r2SCAN+rVV10 run on one Cs atom on a free-standing trigonal-prismatic (1H) WS2 monolayer missing two adjacent S atoms from its upper face, at the transition state for passing through finished: h above the central plane of the sheet = -0.96 Å, Bader charge on the Cs atom = 0.55 e, Hirshfeld spin population of Cs, N↑ − N↓ = 0.05 Bohr magnetons, spin moment of the whole cell (N↑ − N↓) = 1 Bohr magnetons, minimum Cs–W distance = 2.62 Å, minimum Cs–S distance = 2.63 Å